First-principles data

When Heusler ScNi₂Sn [Fm3̄m, no. 225] is calculated with r²SCAN, the E_form is -0.53 eV atom⁻¹.

We ran r²SCAN on Ca₂Zn₇Ga [P4̄m2, no. 115] and found that its average Bader volume of Ca is 14.5 Å3, its average Bader volume of Zn is 19.5 Å3 and its average Bader volume of Ga is 20.5 Å3.

We ran r²SCAN on Ag₃NpS₄ [P2/c, no. 13] and found that its band center ε_3p − E_F of occupied S states is -3.02 eV.

When YCo₂SiC [Cmcm, no. 63] is calculated with r²SCAN, the E_form is -0.56 eV atom⁻¹.

When Ti₃InCN [P3̄m1, no. 164] is calculated with r²SCAN, the mean atoms-in-molecules (AIM) charge on Ti is 1.56 e, the mean atoms-in-molecules (AIM) charge on In is -0.83 e, the mean atoms-in-molecules (AIM) charge on C is -1.98 e and the mean atoms-in-molecules (AIM) charge on N is -1.89 e.

When LiNi₃Cl₈ [C2/m, no. 12] is calculated with r²SCAN+U+rVV10, the volume per atom is 19.6 A^3/atom.

When Y₃MgAlS₇ [P6₃, no. 173] is calculated with r²SCAN, the K_0 is 62 GPa.

When Pt2ScO6 [P-31m] is calculated with HSE06, the largest absolute integrated magnetization in any Pt atomic sphere is 0.15 Bohr magnetons and the largest absolute integrated magnetization in any O atomic sphere is 0.10 Bohr magnetons.